Computed values

r2SCAN meta-GGA run on Ru at the Σ13 (320) symmetric tilt grain boundary about [001] in fcc Cu, substituting for Cu 1.3 Å from the boundary plane, one solute atom per 0.69 nm² (remark: this method missed its lab check) finished: E_seg relative to a substitutional site in bulk Cu (negative if bound) = 0.00 eV